Simulation summary

rhombohedral LiSbO₃ (lithium antimonate) (No. 167), (112̄0)-oriented surface, 10.4 Å film
functional: HISS
EA: 5.65 eV

monoclinic Ba₂CaAg₂S₄ (No. 12), (010)-oriented surface, 4.0 Å film
functional: r²SCAN
EA: 1.73 eV